Formula, System, Theory, Remark, Stable charge state at the VBM of Al0.25Ga0.75N [e], Stable charge state at the CBM of Al0.25Ga0.75N [e]
interstitial H near the interface of Si3N4 on the polar faces of Al0.25Ga0.75N, "5.7 Å into the amorphous Si3N4 from interface 2, the N face, (000-1), of Al0.25Ga0.75N against Si3N4, bonded to 1 N at charge +1, bonded to 1 Si at charge -1", HISS, one site in one model; shallow levels aren't counted; the defect moves or rebonds away from this site; its depth differs with its charge, 1, -1
an N dangling bond (backed by three Al) with added F near the interface of Al2O3 on Al0.25Ga0.75N(0001), "1.3 Å into the Al0.25Ga0.75N from interface 2, the N face, (000-1), of Al0.25Ga0.75N against Al2O3", HSE06, one site in one model; shallow levels aren't counted; a lower structure may be missing; the passivant doesn't stay bonded at the defect; the defect moves or rebonds away from this site, 0.00, -2